{"compound": "Ca1 Ni1 Rh1 Si2", "space_group": "I-4m2", "method": "HSEsol", "lowest zone-centre optic mode frequency (negative when imaginary) [cm^-1]": 179.4}
{"compound": "Fe1 Na2 O2", "space_group": "P-3m1", "method": "RPA@r²SCAN", "remark": "not the ground state; doubtful: it includes the strain energy of another functional's geometry", "ΔHf [eV/atom]": -1.42}
{"compound": "Hf1 N2 V1 Zr1", "space_group": "R3m", "system": "on the lattice of HfZrNbN2", "method": "HSE06", "computed Eg [eV]": 0.00}
{"compound": "SrNbNO2", "space_group": "P4mm", "system": "+4.5% shear strain between [100] and [001]", "method": "r2SCAN", "E_strained − E_unstrained [meV/atom]": 6.206, "τ [GPa]": 3.146}
{"compound": "Ca1 Ge1", "space_group": "Cmcm", "method": "HSE06", "remark": "without LO-TO splitting", "highest optical phonon frequency at Γ [cm^-1]": 227}
{"compound": "Ge2Y2S5", "space_group": "P-3m1", "method": "r²SCAN+rVV10", "remark": "without LO-TO splitting", "highest optical phonon frequency at Γ [cm^-1]": 312}
{"compound": "Ca2 O1 Te1", "space_group": "I-42d", "method": "LDA", "cell volume per atom [Å3/atom]": 22.7}
{"compound": "K2 S1 Sb1 Sc1 Te3", "space_group": "Pm", "system": "+1.2% uniaxial strain along [001]", "method": "PBEsol", "cell volume per atom [Å3/atom]": 31.1}
{"compound": "Ge1 O4 Sn1", "space_group": "P-42_1m", "method": "RPA@r²SCAN", "ΔHf [eV/atom]": -1.87}
{"compound": "L12 Ni3Sn", "space_group": "Pm-3m", "method": "LDA", "DOS near EF (about ±0.2 eV) [states/eV per atom]": 0.656, "mean Fermi speed [10⁵ m/s]": 1.573}
{"compound": "Au1 Ga3 Sr1", "space_group": "I4mm", "method": "HSE06", "ΔHf [eV/atom]": -0.55}
{"compound": "Li2 S2 Sr1", "space_group": "P-3m1", "method": "LDA", "cell volume per atom [Å3/atom]": 19.1}
{"compound": "B2 La1 O1 Rh2", "space_group": "I4/mmm", "system": "+1.5% shear strain between [110] and [001]", "method": "HSE06", "lowest zone-centre optic mode frequency (negative when imaginary) [cm^-1]": 115.5}
{"compound": "Li2MgSiSe3S", "space_group": "P1", "method": "r2SCAN", "remark": "without LO-TO splitting", "highest optical phonon frequency at Γ [cm^-1]": 485}
{"compound": "BeCN2", "space_group": "I-4m2", "system": "at 2.5 GPa", "method": "r2SCAN", "cell volume per atom [Å3/atom]": 9.3}
{"compound": "B2 Ge1 Mg1 N4", "space_group": "I-42m", "method": "PBEsol", "remark": "doubtful", "mh* (harmonic average over directions) [m0]": 0.675}